Computed values

| Compound | Space group | Case | Theory | Remark | Mean electron mass [electron masses] |
|---|---|---|---|---|---|
| LiCs₂SbBr₆ | Amm2 | - | GGA-PBE | - | 0.15 |
| GeSiO₄ | Fmmm | external pressure of 16 GPa | GLLB-SC | - | 0.66 |
| Zn₃Se₂Te | P3m1 | - | GGA-PBEsol | - | 0.09 |
| Ti₂LaNaO₆ | I4̄2m | - | mBJ | doubtful | 0.97 |
| HfZrTi2O8 | Amm2 | - | GGA-PBEsol | doubtful | 1.02 |
| Föppl-structure LiO | - | biaxially strained by -0.75% in the (0001) plane | GGA-PBEsol | - | 0.90 |
| In₄Se₃S | R3m | - | PBE+D3(BJ) | doubtful: the gap is so narrow that the bands may be inverted | 0.06 |
| TiHfO₄ | C2/m | uniaxial strain ∥ [010]: +3% | r²SCAN | - | 0.89 |